At the GGA-PBEsol level, lead substituting for aluminum in gamma AlTi (sublattice concentration 1/16) shows a mean density of states in a window of roughly ±0.4 eV centred on EF of 0.857 states/eV per atom. At the r²SCAN+rVV10 level, HfPdTe4 (space group P-3m1) (remark: doubtful) shows a mean density of states in a window of roughly ±0.4 eV centred on EF of 0.347 states/eV per atom.